Computed values

Si(100)-(2×1) surface made up of H–Si–Si–NH2 dimers with all NH2 groups on one side of the row, gain peak (mostly the antisymmetric deformation of CH3 bonded to Si) in the infrared difference spectrum (after less before, reacting groups only, field normal to the surface, 20 cm-1 line width) of the step N-H* + SiMe3(NMe2) → N-SiMe3* + HNMe2, 1.2 nm² cell | r2SCAN+rVV10 (remark: not checked against measurements; the product may have lower forms) | gain in integrated IR intensity per cell, taken as that of one line of matching height 7.2 km/mol
hydroxylated (101) face of α-cristobalite SiO2 with 4.9 OH nm⁻² present as single silanols, gain peak (mostly the O-H stretch of weakly hydrogen-bonded OH bonded to Si; the 2nd highest in wavenumber of 3 such) in the infrared difference spectrum (after less before, reacting groups only, field normal to the surface, 20 cm-1 line width) of the step Hf-O-H* + ZrCl4 → Hf-O-ZrCl3* + HCl (earlier: HfCl4 binds at O-H and loses Cl as HCl, then H2O replaces the grafted group's Cl with OH, releasing HCl (three times)), 1.6 nm² cell | r2SCAN+rVV10 (remark: not checked against measurements; the product may have lower forms) | gain in integrated IR intensity per cell, taken as that of one line of matching height 140 km/mol